| Formula | Symmetry | Theory | Result | lab value |
|---|---|---|---|---|
| NaCl-type silver(I) chloride | - | PBEsol | VRH Poisson's ratio 0.435; longitudinal wave speed cL in a polycrystal 3.380 km/s; isotropic aggregate VS 1.145 km/s; Debye temperature from elastic wave velocities 142.4 K | Poisson's ratio = 0.41 (cerargyrite), longitudinal speed of sound = 3.114 km/s (rock salt, 295 K, Hill average of single-crystal elastic constants, ultrasonic pulse), transverse speed of sound = 1.194 km/s (rock salt, 295 K, Hill average of single-crystal elastic constants, ultrasonic pulse), Debye temperature = 183 K (298 K, calorimetric, room temperature fit) |
| monoclinic TiTaGe2Si2 | C2, no. 5 | rSCAN | electronic DOS in a window of about ±0.2 eV centered on the Fermi energy 0.283 states/eV per atom | - |